Simulation summary

rhombohedral MgCu2Te2 (space group R-3m); Meep, on r2SCAN with the gap of HSE06; polarization extinction ratio (PER) of the wire grid at 193 nm 26.3 dB; transmission of the wire grid at 193 nm 31 %
hexagonal Ta7Cu3O19 (space group P6_3/m); Meep, on r2SCAN+U with the gap of HSE06; polarization extinction ratio (PER) of the wire grid at 193 nm 36.2 dB; transmission of the wire grid at 193 nm 26 %
monoclinic AuO (space group P2_1/c), gap: own, wavelength: 193, period: 100, width: 30, height: 150; Meep, on r2SCAN; polarization extinction ratio (PER) of the wire grid at 193 nm 31.6 dB; transmission of the wire grid at 193 nm 27 %
monoclinic VSn3Zn5N9 (space group P2_1); Meep, on r2SCAN with the gap of HSE06; polarization extinction ratio (PER) of the wire grid at 193 nm 36.3 dB; transmission of the wire grid at 193 nm 26 %
rhombohedral Zn4Ca3ON4 (space group R-3m); Meep, on r2SCAN with the gap of HSE06; polarization extinction ratio (PER) of the wire grid at 193 nm 41.7 dB; transmission of the wire grid at 193 nm 26 %
hauerite (MnS2) (space group Pa-3); Meep, on r2SCAN with the gap of HSE06; polarization extinction ratio (PER) of the wire grid at 193 nm 38.7 dB; transmission of the wire grid at 193 nm 20 %
tetragonal NbAlO4 (space group I4_1md); Meep, on r2SCAN with the gap of HSE06; polarization extinction ratio (PER) of the wire grid at 193 nm 33.7 dB; transmission of the wire grid at 193 nm 26 %
orthorhombic CdBiO2Br (space group Pnma); Meep, on r2SCAN with the gap of HSE06; polarization extinction ratio (PER) of the wire grid at 193 nm 38.2 dB; transmission of the wire grid at 193 nm 25 %
rhombohedral Mg2La7N8 (space group R-3m); Meep, on r2SCAN; polarization extinction ratio (PER) of the wire grid at 193 nm 38.6 dB; transmission of the wire grid at 193 nm 26 %
trigonal SiSeS (space group P3_221), gap: own, wavelength: 193, period: 100, width: 30, height: 150; Meep, on r2SCAN with the gap of VASP's r2SCAN; polarization extinction ratio (PER) of the wire grid at 193 nm 40.8 dB; transmission of the wire grid at 193 nm 28 %
rhombohedral HfPbO3 (space group R-3), gap: G0W0, wavelength: 193, period: 100, width: 30, height: 150; Meep, on r2SCAN with the gap of G₀W₀@r2SCAN; polarization extinction ratio (PER) of the wire grid at 193 nm 38.3 dB; transmission of the wire grid at 193 nm 20 %
monoclinic AlY2Te2I5 (space group C2/m), gap: HSE06, wavelength: 193, period: 100, width: 30, height: 150; Meep, on r2SCAN with the gap of HSE06; polarization extinction ratio (PER) of the wire grid at 193 nm 38.0 dB; transmission of the wire grid at 193 nm 27 %
tetragonal GeSi6Se12S2 (space group I-4), gap: HSE06, wavelength: 193, period: 100, width: 30, height: 150; Meep, on r2SCAN with the gap of HSE06; polarization extinction ratio (PER) of the wire grid at 193 nm 41.1 dB; transmission of the wire grid at 193 nm 26 %
rhombohedral IrRuY2NaH12 (space group R3m); Meep, on r2SCAN with the gap of HSE06; polarization extinction ratio (PER) of the wire grid at 193 nm 33.9 dB; transmission of the wire grid at 193 nm 11 %
ScGaTi2TaSbO12 (space group Cm); Meep, on r2SCAN with the gap of HSE06; polarization extinction ratio (PER) of the wire grid at 193 nm 29.9 dB; transmission of the wire grid at 193 nm 31 %
monoclinic Mn5CoS4 (space group Pm), gap: own, wavelength: 193, period: 100, width: 30, height: 150; Meep, on r2SCAN; polarization extinction ratio (PER) of the wire grid at 193 nm 29.9 dB; transmission of the wire grid at 193 nm 27 %